DFT results

Task: estimate the HSE06 on r2SCAN geometries result for an In atom (bonded to 6 O; to 5 O without the defect; 2.74 Å from the defect) at interstitial H (charge -1; as a hydroxyl; nearest metals Ga at 2.5 Å, Ga at 2.7 Å, In at 2.7 Å, In at 2.7 Å and Zn at 2.8 Å) in amorphous In-Ga-Zn oxide (In:Ga:Zn = 1:4:1) (remark: such values missed their lab check, which had only other elements; a learned potential made the glass; metals trap two of the electrons, and in HSE06 such forms are almost never as stable as charge +1; includes a lasting rearrangement of the glass; the sign means little, as η is near 1).
Answer: ¹¹⁵In NQCC (C_Q) -147 MHz

Q: What does rev-vdW-DF2 give for the band of the antisymmetric C-H stretch of CH3 bonded to N (the lower in wavenumber of 2 such; 2 modes per cell) at the reacting site after the step N-Hf(NH2)(NMe2)2* + NH3 → N-Hf(NH2)2(NMe2)* + HNMe2 (earlier: Hf(NMe2)4 binds at N-H and loses NMe2 as HNMe2, then NH3 replaces the grafted group's NMe2 with NH2, releasing HNMe2) on β-Si3N4(0001) with 6.0 NH2 and 6.0 NH per nm² (1.5 nm² cell) (remark: such values missed their lab check in r2SCAN+rVV10; the product may have lower forms)?
A: The intensity-weighted band center in the harmonic approximation is 2855 1/cm.